[DFT-r2SCAN] triclinic K8Sr8PbSn7HBr2Cl36F (P1, triclinic): E_f = -2.05 eV per atom
[DFT-r2SCAN] tetragonal Hf8Ge7Te8 (P-4m2, tetragonal), without spin polarization: E_f = -0.69 eV per atom
[r²SCAN+rVV10] monoclinic Nb2W2O11 (C2/m, monoclinic): E_f = -2.55 eV per atom
[r²SCAN+rVV10] Ca15Mg6Sb4As2S12 (P3): E_f = -1.77 eV per atom
[DFT-r2SCAN] tetragonal Cs2Ba3W3Re2O20 (I41/a, tetragonal): E_f = -2.53 eV per atom
[DFT-r2SCAN] rhombohedral Ac3Cu3P4 (R-3m, rhombohedral): E_f = -1.02 eV per atom
[DFT-r2SCAN] Hf6Hg4C5 (C2/m): E_f = -0.77 eV per atom
[DFT (LDA)] hexagonal Pd3Pt3SiBi2 (P-62m, hexagonal): E_f = -0.33 eV per atom
[DFT-r2SCAN] spinel cadmium chromite (Fd-3m, cubic): E_f = -2.13 eV per atom
[DFT-r2SCAN] alpha-yttrium fluorosulfide (P4/nmm, tetragonal): E_f = -3.35 eV per atom
[r²SCANh] triclinic LiLu15Ti7WO40 (P1, triclinic): E_f = -3.52 eV per atom
[DFT-r2SCAN] monoclinic RaBaWO5 (C2/m, monoclinic): E_f = -2.78 eV per atom
[DFT-HSE06] Li2ZnGeS4 (Pc): E_f = -1.01 eV per atom
[DFT-r2SCAN] trigonal LaInTi2Sb2O12 (P312, trigonal): E_f = -2.53 eV per atom
[r²SCAN+rVV10] cubic Na6O2IBr (Fm-3m, cubic): E_f = -1.52 eV per atom
[DFT-r2SCAN] cubic lithium zinc antimonide: E_f = -0.46 eV per atom
[DFT-r2SCAN] monoclinic V2GeAs (P21/m, monoclinic): E_f = -0.40 eV per atom
[DFT-r2SCAN] ScGaN2 (P3m1): E_f = -1.23 eV per atom
[DFT-r2SCAN] tetragonal Li2Cd29Sn2Te32 (P-4m2, tetragonal): E_f = -0.55 eV per atom
[DFT-r2SCAN] orthorhombic Be4ThN4 (Cmmm, orthorhombic): E_f = -1.32 eV per atom
[HSEsol] triclinic Cu5InSi2Se8 (P1, triclinic): E_f = -0.44 eV per atom
[DFT-r2SCAN] monoclinic MgInAlSiO6 (P21, monoclinic): E_f = -2.69 eV per atom
[DFT-PBEsol] orthorhombic Nd2NiIn (Cmcm, orthorhombic): E_f = -0.39 eV per atom
[DFT-r2SCAN] rhombohedral WSb6O12 (R-3, rhombohedral): E_f = -1.50 eV per atom
[DFT-r2SCAN] Li8Cd4Sn4S15 (Pm): E_f = -0.98 eV per atom
[DFT-r2SCAN] monoclinic Ca8Gd15AuO32 (C2/m, monoclinic): E_f = -3.33 eV per atom
[DFT-r2SCAN] trigonal Hf3HgB5 (P-3m1, trigonal): E_f = -0.90 eV per atom
[r²SCAN+rVV10] tetragonal HgS5 (P-4b2, tetragonal): E_f = 0.10 eV per atom
[r²SCAN+rVV10] MgIn2SnSb4 (I-42m): E_f = -0.20 eV per atom
[DFT-HSE06] trigonal K2Nb4Mo2O17 (P-3m1, trigonal): E_f = -2.42 eV per atom
[DFT-HSE06] Sb2O5 (Pnn2): E_f = -1.19 eV per atom; vs observed: Sb2O5 (cubic): formation enthalpy = -234.4 kcal/mol, or -1.452 eV/atom (298 K)
[DFT-r2SCAN] Hf2ON2 (Pnma): E_f = -2.36 eV per atom